First-principles data

We ran DFT (r2SCAN) on B2 ScPd and found that its mean Bader charge (Sc) is 1.60 e and its mean Bader charge (Pd) is -1.60 e.
When γ1-Cr5Al8 (I-43m) is calculated with hybrid DFT (HSE06), the calculated band gap is 0.00 eV.